{"compound": "intermetallic PdPt₄", "space_group": "C2/m", "method": "MS-PBEl", "DOS within ~0.2 eV of E_F [states/eV per atom]": 1.821}
{"compound": "Cs2TeO2F4", "space_group": "I4/mmm", "method": "r2SCAN", "remark": "doubtful: two programs disagree under PBEsol", "atomic volume [Å3/atom]": 21.6}